DFT results

- orthorhombic TiSi<sub>2</sub> in Fddd, no. 70, randomly distributed C interstitials, defect-to-lattice-site ratio 2.9:100, frozen ions, orientationally averaged: PBEsol + Kubo-Greenwood (remark: not checked against measurements) residual resistivity 54.2 μΩ cm, residual resistivity per defect concentration 19 μΩ cm per % of sites
- dysprosium-doped ZrO<sub>2</sub>, monoclinic P21/c polymorph, 6.25% cation-site substitution, 1.56% of O sites vacant as compensation, zero pressure, one Zr<sub>30</sub>Dy<sub>2</sub>O<sub>63</sub> SQS: DFT (LDA) (remark: not checked against measurements) shortest edge of the pseudocubic cell 5.122 Å, middle edge of the pseudocubic cell 5.184 Å, longest edge of the pseudocubic cell 5.270 Å
- amorphous InGaZnO<sub>4</sub>, Zn atom (bonded to 5 O; 3.30 Å from the defect) at interstitial H (charge +1; as a hydroxyl; nearest metals Zn at 2.2 Å, In at 2.5 Å, In at 2.6 Å, Ga at 2.6 Å and In at 2.7 Å): DFT (r2SCAN) (remark: such values missed their lab check; a learned potential made the glass) quadrupole coupling C_Q of ⁶⁷Zn -22.4 MHz, field-gradient asymmetry η 0.33
- gaseous LaI2: PBE0-D3(BJ) La-I distance (centre to ligand) 2.928 Å, intrinsic atomic orbital charge on the central La 0.60 e, Bader charge on the central La 1.30 e
- reaction CCHCH<sub>2</sub>CHCCHCH<sub>2</sub>CO* + O* → CCHCH<sub>2</sub>CHCCCH<sub>2</sub>CO* + OH* on the Ir(111) surface: harmonic transition-state theory on r2SCAN+rVV10//rev-vdW-DF2 (remark: the same calculation in rev-vdW-DF2 missed its lab check on barriers; the barrier may be too low, as DFT didn't follow the whole path) log10 of the forward rate constant in s⁻¹ (200 °C, per site at unit coverages) -1.0, log10 of the forward rate constant in s⁻¹ (300 °C, per site at unit coverages) 1.6, log10 of the forward rate constant in s⁻¹ (400 °C, per site at unit coverages) 3.5, log10 of the backward rate constant in s⁻¹ (300 °C, per site at unit coverages) 3.0
- mono-H-terminated Si(100)-(2×1) (one H bonded to each dimer atom), etch step H2O2(g) → H2O (near the surface, with no covalent bond to it) + O (on a further Si and a further Si), with the surface's Si-Si parted (the first reaction of H2O2 near the Si-Ge back bond of (*Ge)2(*SiH)SiH; Ge in place of two of the site's Si neighbours), 1.18 nm² slab cell: r2SCAN+rVV10 O-O distance at the transition state (a bond that the reaction breaks) 1.74 Å, lower bound on the transition state's imaginary frequency 410 cm-1
- Ru2Al3 in I4/mmm, interstitial Cl, most stable site, Cl next to 2 Al and 4 Ru, Cl taken from Cl2 gas: r2SCAN+rVV10 on rescaled r2SCAN geometries (remark: not checked against measurements) solution energy (without zero-point energy) 4.08 eV, solution energy (with zero-point energy from r2SCAN) 4.13 eV
- Mg2Cu in Fddd, with a the shortest axis and c the longest: r2SCAN + Boltzmann transport (remark: this method missed its lab check) phonon-limited resistivity at 373 K (along a) 6.81 μΩ cm, phonon-limited resistivity at 373 K (along b) 8.58 μΩ cm, phonon-limited resistivity at 373 K (along c) 9.54 μΩ cm, phonon-limited resistivity at 373 K (averaged over directions) 8.15 μΩ cm
- α-quartz SiO2 in P3221, C on O's site next to interstitial H, charge 0, spin 1/2, about C1 symmetry, nucleus: C with 1 H at 1.08 Å and 2 Si at 1.80 Å, part of the defect and with the most spin: PBEsol on HSE06 geometries isotropic ¹³C hyperfine coupling a 50.8 MHz, axial ¹³C hyperfine coupling b (A∥ = a + 2b) 69.1 MHz, net spin on the atom (in its Voronoi cell) 0.748 electrons
- reaction 2 Al(CH3)3(g) + MoO2I2(g) → Mo(s) + 2 AlI(g) + 2 CO(g) + H2(g) + 4 CH4(g): r2SCAN+rVV10//rev-vdW-DF2 (remark: this method missed its lab check, putting depositions too far uphill) electronic reaction energy 3.90 eV, reaction free energy with each gas at 1 bar (200 °C) 0.30 eV, reaction free energy with each gas at 1 bar (300 °C) -0.39 eV, reaction free energy with each gas at 1 bar (400 °C) -1.07 eV
- β-Ga<sub>2</sub>O<sub>3</sub> (space group C2/m) doped with 6.3×10²⁰ cm⁻³ Ta substituting for 1.67% of the Ga, ordered array of neutral impurities, 6 nearest-neighbor O, pure host's r2SCAN lattice, spin-orbit coupling neglected: LAK on r2SCAN geometries (remark: not checked against measurements) Fermi level above the conduction band edge 0.855 eV
- Nb5Si3B in P63/mcm, r2SCAN structure: LAK ballistic conductance per area (across the (0001) plane) 0.504 ×10¹⁵ S/m², ballistic conductance per area (across the (10-10) plane) 0.428 ×10¹⁵ S/m², ballistic conductance per area (across the (11-20) plane) 0.431 ×10¹⁵ S/m², ballistic conductance per area (across the (10-11) plane) 0.474 ×10¹⁵ S/m²
- gas-phase dissociative electron attachment e⁻ + CuCl(C2Me2) → CuCl⁻ + MeC≡CMe, C2Me2: 2-butyne: ωB97M-V//ωB97X-D3(BJ) (remark: not checked against measurements) thermochemical threshold energy at 0 K 0.41 eV
- wurtzite Al<sub>0.75</sub>Sc<sub>0.25</sub>N alloyed with La at 8.33% of the cation sites, (0001)-oriented film at -1% biaxial strain, single Al<sub>32</sub>Sc<sub>12</sub>La<sub>4</sub>N<sub>48</sub> special quasirandom structure: DFT (LDA) (remark: not checked against measurements) longitudinal sound speed along c at open circuit 8.38 km/s
- Ni diffusion along the Σ5 (210)[001] symmetric tilt grain boundary in fcc Al: RPBE (remark: the same calculation in r2SCAN missed its lab check) energy of the substitutional Ni above the most stable state of Ni there 0.25 eV, energy of the pair of substitutional Ni and a vacancy on Al sites above the most stable state of Ni there 0.48 eV, energy of the Ni interstitial or interstitialcy above the most stable state of Ni there 0.00 eV
- clean TiN(100) surface, inhibitor layer of thiophene (bound by thiophene → C4H3S* + ½ H2), in-plane cell area 1.78 nm²: optB88-vdW//r2SCAN+rVV10 (remark: r2SCAN+rVV10 missed its lab check on layers' densities and losses; its electronic state is in doubt; this layer may not form) saturation coverage (until sites run out or further molecules gain over 0.5 eV less than the first) 3.9 molecules per nm²